When H2O adsorbed on a full inhibitor layer of (diethylamino)trimethylsilane (bound by SiMe3(NEt2) + H* → SiC3H9* + C4H11N; 2.5 per nm²) on a-HfO2 with an OH site density of 6.7 sites/nm² (surface cell area 1.19 nm²) is calculated with transition-state theory on ωB97M-V//r²SCAN+rVV10 (remark: r2SCAN+rVV10 missed its lab check on layers' densities and losses; one patch of a glass that a learned potential made), the Arrhenius parameter E_a of molecular desorption at 250 °C is 0.65 eV, the 150 °C rate constant for desorption as the intact molecule, as log10(k/s⁻¹) is 8.1, the 250 °C rate constant for desorption as the intact molecule, as log10(k/s⁻¹) is 9.6, the 350 °C rate constant for desorption as the intact molecule, as log10(k/s⁻¹) is 10.6 and the 450 °C rate constant for desorption as the intact molecule, as log10(k/s⁻¹) is 11.3. We ran r²SCAN+rVV10 on an inhibitor layer of octylphosphonic acid (bound by OctPO3H2 + NH2* → PC8H18O3* + NH3) on amorphous Si3N4 with 4.3×10¹⁴ cm⁻² NH2 and 4.3×10¹⁴ cm⁻² NH (1.16 nm² periodic slab, molecular surface concentration 0.9 nm⁻²) (remark: one patch of a glass that a learned potential made; the slab has a lower form) and found that its mean oxygen-silicon bond length to the surface is 1.68 Å, its mean net Bader charge of the largest adsorbed fragment per molecule is -0.95 e and its Δμ per cell vs. the uninhibited surface (positive for positive end outward) is -0.26 e Å. We ran r²SCAN+rVV10//rev-vdW-DF2 on the reaction MoF2* + H* → MoF* + HF* on Mo(111) (remark: the same calculation in rev-vdW-DF2 missed its lab check) and found that its E_a relative to separately adsorbed reactants is 1.93 eV. When a Cl atom (bonded to Si of the surface) of reacted GeCl4 (split into Cl3Ge (on Ge) and Cl (on Si)) on dimerized (100) surface of Si0.5Ge0.5 with (2×1) periodicity and one hydrogen atom adsorbed on each dimer atom (coverage = 0.82/nm2) is calculated with PBEsol ΔSCF on r²SCAN+rVV10 geometries (remark: not checked against measurements; one random arrangement of the alloy; other products may be lower), the Cl 2p3/2 binding energy shift relative to Cl bonded to Ge in gas-phase GeCl4 is -2.73 eV. We ran r2SCAN meta-GGA on a substitutional nitrogen impurity (N_O) in amorphous In-Ga-Zn-O of composition In:Ga:Zn = 3:1:2 (relative to half a molecule each of N2 and O2, electron chemical potential at the CBM, O site originally bonded to In at 2.03, 2.05 and 2.08 Å) (remark: a learned potential made the glass; not checked against measurements, and a related check on crystals missed; one site in one model; in a larger cell the conduction band may take its electrons) and found that its energy required to form the defect in charge state -1 is 4.76 eV. We ran PBE0-D3(BJ)/SMD//B3LYP-D4 with no outer waters on the ligand substitution [Cd(H2O)7]²⁺ + C6H5N3 ⇄ [Cd(C6H5N3)(H2O)5]²⁺ + 2 H2O in aqueous medium (ligand, in any protonation state: benzotriazole) (remark: the same calculation in ωB97M-V/SMD missed its lab check; the method's mean absolute error on like measurements is 8.8 log units) and found that its common logarithm of the equilibrium binding constant at 25 °C is 2.4. When the reaction RuCp2 → C10H9Ru* + H* (by C-H scission; RuCp2 = bis(cyclopentadienyl)ruthenium) at a full inhibitor layer of pyridine (bound by pyridine → pyridine*; 2.5 per nm²), less one molecule per cell, on bare Ru(0001) (1.57 nm² cell, gas at 10 Pa) is calculated with transition-state theory on optB88-vdW//r²SCAN+rVV10 (remark: not checked against measurements; from a constrained structure, not a true saddle; with estimated vibrations), the Arrhenius activation energy of the surface reaction starting from the adsorbed state at 250 °C is 0.18 eV, the log10 of the surface reaction rate constant relative to the adsorbed state, k in s⁻¹, T = 250 °C is 11.3, the decadic logarithm of the reverse reaction rate constant, k in s⁻¹, at 250 °C is 7.7 and the log10 of the reaction probability at 250 °C is 0.0. When the reaction O-H* + MoCl5 → O-MoCl4* + HCl at a full inhibitor layer of 3-hexyne (bound by hexyne + H* → C6H11*; 2.7 per nm²) on a-TiO2 with an OH site density of 4.1 sites/nm² (10 Pa gas pressure, 1.46 nm² cell) is calculated with transition-state theory on rev-vdW-DF2//r²SCAN+rVV10 (remark: not checked against measurements; from a constrained structure, not a true saddle; one patch of a glass that a learned potential made; with estimated vibrations), the Arrhenius activation energy of the surface reaction starting from the adsorbed state at 400 °C is 0.86 eV, the log10 of the surface reaction rate constant relative to the adsorbed state, k in s⁻¹, T = 400 °C is 6.8 and the log10 of the reaction probability at 400 °C is -7.6. When Y on Zr's site next to interstitial H in HfZrO4 (Pc) (polar orthorhombic phase, Hf and Zr in alternate (001) planes, charge 0, C1 symmetry) is calculated with r2SCAN meta-GGA, the hydrogen–oxygen bond distance in the defect center is 0.973 Å, the H···O distance from the defect H atom to the nearest acceptor it points toward is 2.062 Å and the total spin magnetic moment is 0 μ_B. When gaseous AsH2Br (name: bromoarsine) is calculated with PBE0-D3(BJ)//ωB97X-D3(BJ), the IP_vert is 9.83 eV. We ran harmonic transition-state theory on optB88-vdW//rev-vdW-DF2 on NH2* + O* -> NH* + OH* on Ir (111) (remark: the same calculation in rev-vdW-DF2 missed its lab check on barriers) and found that its log10 of the forward rate constant in s⁻¹ at 200 °C, per site at unit coverages is 2.8, its log10 of the forward rate constant in s⁻¹ at 300 °C, per site at unit coverages is 4.6, its log10 of the forward rate constant in s⁻¹ at 400 °C, per site at unit coverages is 5.9 and its common logarithm of the rate constant of the back reaction in s⁻¹ per site, at 300 °C and unit coverages is 4.6. When chd adsorbed on Co(0001) (chd: 1,3-cyclohexadiene) is calculated with rev-vdW-DF2 (remark: this method missed its lab check on binding energies), the Gibbs adsorption energy within the harmonic approximation at 200 °C and 10 Pa is -0.47 eV, the Gibbs adsorption energy within the harmonic approximation at 300 °C and 10 Pa is -0.19 eV and the Gibbs adsorption energy within the harmonic approximation at 400 °C and 10 Pa is 0.09 eV.